Calculated properties

Q: What does DFT-PBEsol give for the polar Pca2₁ phase of Hf0.5Zr0.5O2 with 12.5 cat.% Sc and 6.25 cat.% Mo (stress-free, one quasi-random Hf13Zr13Sc4Mo2O64 cell, single domain, axis 1 the long one and 3 along the polarization as counted from fluorite) (remark: not checked against measurements)?
A: The elastic constant C44 is 78 GPa, the elastic constant C55 is 72 GPa and the elastic constant C66 is 109 GPa.

Q: What does r2SCAN+rVV10 give for polar orthorhombic ZrO2 doped with 3.12% Mg (cation-site basis) with both compensating (1.56%) and uncompensated (1.56%) vacancies on the O sites (stress-free, one quasi-random Zr31MgO62 cell, single domain, axis 1 the long one and 3 along the polarization as counted from fluorite) (remark: not checked against measurements)?
A: The elastic constant C44 is 79 GPa, the elastic constant C55 is 79 GPa and the elastic constant C66 is 112 GPa.

Q: What does DFT-PBEsol give for the polar Pca2₁ phase of Hf0.5Zr0.5O2 with 6.25 cat.% Sr and 6.25 cat.% W (stress-free, one quasi-random Hf14Zr14Sr2W2O64 cell, single domain, axis 1 the long one and 3 along the polarization as counted from fluorite) (remark: not checked against measurements)?
A: The elastic constant C44 is 78 GPa, the elastic constant C55 is 74 GPa and the elastic constant C66 is 109 GPa.

Q: What does DFT-PBEsol give for polar orthorhombic (Pca21) HfO2 with Ho on 6.25% of the cation sites and compensating vacancies on 1.56% of the O sites (stress-free, one quasi-random Hf30Ho2O63 cell, single domain, axis 1 the long one and 3 along the polarization as counted from fluorite) (remark: not checked against measurements)?
A: The elastic constant C44 is 85 GPa, the elastic constant C55 is 81 GPa and the elastic constant C66 is 118 GPa.

Task: estimate the DFT-HSE06 result for polar orthorhombic (Pca21) HfO2 with Eu on 18.8% of the cation sites and compensating vacancies on 4.69% of the O sites (stress-free, one quasi-random Hf26Eu6O61 cell, single domain, axis 1 the long one and 3 along the polarization as counted from fluorite) (remark: not checked against measurements; the polar phase is strongly distorted; a more distorted form of the stress-free polar phase is lower).
Answer: elastic constant C44 67 GPa, elastic constant C55 60 GPa and elastic constant C66 68 GPa

Q: What does DFT-HSE06 give for polar orthorhombic (Pca21) Hf0.5Zr0.5O2 with Y on 12.5% of the cation sites and Mo on 6.25% of the cation sites (stress-free, one quasi-random Hf13Zr13Y4Mo2O64 cell, single domain, axis 1 the long one and 3 along the polarization as counted from fluorite) (remark: not checked against measurements)?
A: The elastic constant C44 is 79 GPa, the elastic constant C55 is 57 GPa and the elastic constant C66 is 102 GPa.

Q: What does DFT-r2SCAN give for the polar Pca2₁ phase of ZrO2 with 9.38 cat.% La and 9.38 cat.% V (stress-free, one quasi-random Zr26La3V3O64 cell, single domain, axis 1 the long one and 3 along the polarization as counted from fluorite) (remark: not checked against measurements; the polar phase is strongly distorted)?
A: The elastic constant C44 is 56 GPa, the elastic constant C55 is 19 GPa and the elastic constant C66 is 57 GPa.

Task: estimate the DFT-PBEsol result for polar orthorhombic (Pca21) Hf0.25Zr0.75O2 with Mg on 3.12% of the cation sites and compensating vacancies on 1.56% of the O sites (stress-free, one quasi-random Zr24Hf7MgO63 cell, single domain, axis 1 the long one and 3 along the polarization as counted from fluorite) (remark: not checked against measurements).
Answer: elastic constant C44 78 GPa, elastic constant C55 77 GPa and elastic constant C66 112 GPa